Simulation summary

HSE06 predicts that the manganese–arsenic complex (Mn_Ga–As_N) in wurtzite GaN (charge +1, spin 3/2, about Cs symmetry, nucleus: Mn with 3 N at 1.89 to 1.90 Å and 1 As at 2.28 Å, part of the defect and with the most spin) (remark: not checked against measurements) has a nuclear quadrupole coupling constant of ⁵⁵Mn of -73.8 MHz and a quadrupole asymmetry parameter of 0.63.
r2SCAN on HSE06 geometries predicts that the manganese–gold complex (Mnᵢ–Au_Si) in diamond cubic Si (Fd-3m, #227) (charge 0, spin 2, about Cs symmetry, nucleus: Mn with 9 Si at 2.50 to 2.77 Å and 1 Au at 2.54 Å, part of the defect and with the most spin) (remark: not checked against measurements; sensitive to the k-mesh) has a nuclear quadrupole coupling constant of ⁵⁵Mn of -32.9 MHz.
HSE06 gives Mn on Ti's site in rutile TiO2 (P42/mnm) (charge 0, spin 3/2, about D2h symmetry, nucleus: Mn with 6 O at 1.90 to 1.93 Å, part of the defect and with the most spin) (remark: not checked against measurements) a nuclear quadrupole coupling constant of ⁵⁵Mn of 15.8 MHz and a quadrupole asymmetry parameter of 0.28.